| compound | symmetry | theory | result |
|---|---|---|---|
| C13H15N3O2S | P-1, no. 2 | r2SCAN+rVV10 | average Bader volume of C 9.9 Å^3; average Bader volume of H 6.3 Å^3; average Bader volume of O 17.2 Å^3; average Bader volume of N 15.8 Å^3; average Bader volume of S 5.6 Å^3 |
| BaCr2(SeO3)4 | P-1, no. 2 | r2SCAN+U shifted to the HSE06 gap | direct absorption onset at α = 1 μm⁻¹ 4.79 eV; computed absorption edge offset above Eg 0.28 eV; direct absorption onset at α = 10 μm⁻¹ 5.52 eV; direct optical absorption coefficient α at λ = 589 nm 0.00 per μm; ideal solar cell efficiency η (thickness L = 0.5 μm, direct absorption) 0.0 % |
| CaIn5 | Immm, no. 71 | r2SCAN | hyperbolic spectral bandwidth Δ(ħω) 0.00 eV; ⟨ε2^inter⟩ (800–2500 nm) 78 |
| SrSmCuSe2S | Cmcm, no. 63 | r2SCAN | a-axis hole mass mh,a 0.70 m_0; hole mass along the b-axis 1.3 m_0; hole effective mass along the c axis 1.3 m_0 |
| cupric selenate (CuSeO4) | P-1, no. 2 | r2SCAN | bulk/shear modulus ratio 1.96; longitudinal wave speed cL 3.58 km s⁻¹; transverse wave speed cT 1.97 km s⁻¹; mean sound velocity vm 2.20 km s⁻¹; TD 273 K; minimum lattice thermal conductivity κ_min 0.73 W/m-K |
| La3Pt2AgIn3 | P-62m | r2SCAN | shortest Ag–In bond length 2.87 Å; shortest Pt–In bond length 2.99 Å; shortest La–Pt bond length 3.13 Å |
| Sc3PdSn3 | C2/m | r2SCAN | ħω_p (intraband, unscreened) 2.43 eV; smallest eigenvalue of the unscreened plasma frequency tensor 2.15 eV; lowest plasmon energy 13.87 eV; solar absorptivity of the opaque material 49 %; visible light transmittance of a 10 nm film 30 %; hyperbolic spectral bandwidth Δ(ħω) 0.00 eV |
| C12H10CoKN10 | C2/c, no. 15 | r2SCAN+rVV10 shifted to the HSE06 gap | n(0) 1.67; high-frequency dielectric constant 2.77; n at 589 nm 1.69; optical birefringence (λ → ∞) 0.168; refractive-index anisotropy at 589 nm 0.177; reciprocal dispersive power 42 |